reaction RhCp(CO)2* → Rh(CO)2* + (Cp)* on Rh(211) precovered with 7.3 CO per nm², A = 1.78 nm² | harmonic transition-state theory on RPBE//rev-vdW-DF2 (remark: the barrier may be too high, as the path starts above the reactants' lowest state; may be too fast, as any rise to the separated fragments isn't counted) | log10(kf/s⁻¹) at 200 °C 0.8 | log10(kf/s⁻¹) at 300 °C 2.8 | log10(kf/s⁻¹) at 400 °C 4.2 | log₁₀ of the reaction probability per gas-surface collision at 300 °C, without blocking by the layer -15.3
IrCl(CO)3* → Ir(CO)3* + Cl* on Ir(111) precovered with 5.8 CO/nm², A = 1.03 nm² | harmonic transition-state theory on r2SCAN+rVV10//rev-vdW-DF2 (remark: the same calculation in rev-vdW-DF2 missed its lab check on clean surfaces' barriers; the layer rearranges into a higher form than its reference, and a lower one may exist; may be too fast, as any rise to the separated fragments isn't counted) | log10(kf/s⁻¹) at 200 °C 9.9 | log10(kf/s⁻¹) at 300 °C 10.4 | log10(kf/s⁻¹) at 400 °C 10.8 | log₁₀ of the reaction probability per gas-surface collision at 300 °C, without blocking by the layer 0.0
surface decomposition of CH3N* to CH2N* + H* on the Al termination of NiAl(100) | harmonic transition-state theory on optB88-vdW//rev-vdW-DF2 (remark: the same calculation in rev-vdW-DF2 missed its lab check on barriers) | log10(kf/s⁻¹) at 200 °C 9.7 | log10(kf/s⁻¹) at 300 °C 10.2 | log10(kf/s⁻¹) at 400 °C 10.6 | log10 of the reverse rate constant in s⁻¹ at 300 °C, per site at unit coverages 8.6
reaction Ni(Me-amd)* → Ni* + Me-amd* on Si-terminated NiSi2(111) precovered with 5.2 Cl per nm², 1.15 nm² cell, Me-amd: N,N'-dimethylacetamidinate | harmonic transition-state theory on optB88-vdW//rev-vdW-DF2 (remark: the same calculation in rev-vdW-DF2 missed its lab check on clean surfaces' barriers) | log10(kf/s⁻¹) at 200 °C -3.0 | log10(kf/s⁻¹) at 300 °C -0.2 | log10(kf/s⁻¹) at 400 °C 1.7 | log10 of the reverse rate constant in s⁻¹ at 300 °C, per site at unit coverages -0.7
the reaction Ru(dmpd)2* + H* → Ru(dmpd)* + Hdmpd* on Ru(0001) precovered with 10.1 H per nm², 1.59 nm² cell, Hdmpd: 2,4-dimethyl-1,3-pentadiene, dmpd: 2,4-dimethylpentadienyl | harmonic transition-state theory on RPBE//rev-vdW-DF2 (remark: the barrier may be far too high, as the path may not begin at the reactant's lowest pose; the layer rearranges into a higher form than its reference, and a lower one may exist; the search may have missed a lower arrangement of the layer; the path may rise further; a lower path may have been missed; only an estimate, as no saddle converged; may be too fast, as any rise to the separated fragments isn't counted) | log10 of the site-normalized forward rate constant in s⁻¹ at unit coverages, 200 °C -4.6 | log10 of the site-normalized forward rate constant in s⁻¹ at unit coverages, 300 °C -1.7 | log10 of the site-normalized forward rate constant in s⁻¹ at unit coverages, 400 °C 0.4
elementary step H2* → 2 H* on the Si-terminated (112) surface of tetragonal MoSi2 bearing 8.1 preadsorbed Cl per nm², A = 1.24 nm² | harmonic transition-state theory on r2SCAN+rVV10//rev-vdW-DF2 (remark: the same calculation in rev-vdW-DF2 missed its lab check on clean surfaces' barriers; the surface itself rearranges; the layer rearranges into a lower form than its reference; the layer has a lower arrangement that the search missed; counts from the reactant's rearranged layer; may include a further rebuilding of the surface; DFT didn't follow the whole path) | log10(kf/s⁻¹) at 200 °C 3.0 | log10(kf/s⁻¹) at 300 °C 4.2 | log10(kf/s⁻¹) at 400 °C 5.1
the reaction Ni(EtCp)2* → Ni(cyclo[C(CHCH3)CHCHCHCH])(EtCp)* + H* on Al-terminated Ni2Al3(10-11) | harmonic transition-state theory on RPBE//rev-vdW-DF2 | log10(kf/s⁻¹) at 200 °C 2.3 | log10(kf/s⁻¹) at 300 °C 4.2 | log10(kf/s⁻¹) at 400 °C 5.6 | log10 of the reverse rate constant in s⁻¹ at 300 °C, per site at unit coverages -13.8 | log10 of the reactive sticking coefficient at 300 °C -10.2
SiCl3F* → SiCl2F* + Cl* on Si/Ti-terminated Ti5Si3(0001) | harmonic transition-state theory on r2SCAN+rVV10//rev-vdW-DF2 (remark: the same calculation in rev-vdW-DF2 missed its lab check on barriers; run without spin, with rev-vdW-DF2's change with spin added; the program warned about an electronic state; the barrier may be too low, as DFT didn't follow the whole path) | log10(kf/s⁻¹) at 200 °C 12.2 | log10(kf/s⁻¹) at 300 °C 12.2 | log10(kf/s⁻¹) at 400 °C 12.2 | log10 of the reverse rate constant in s⁻¹ at 300 °C, per site at unit coverages -6.0 | log10 of the reactive sticking coefficient at 300 °C 0.0